First-principles data

AlRh2Li (Fm-3m), lattice parameters set to MnRh2Al values | hybrid DFT (HSE06) | near-Fermi-level density of states (DOS, window half-width ≈ 0.2 eV): 0.413 states/eV per atom | ⟨vF⟩: 8.499 10⁵ m/s
TiZrCu2 (P4mm), on the lattice of HfZrCu2 | hybrid DFT (HSE06) | computed Eg: 0.00 eV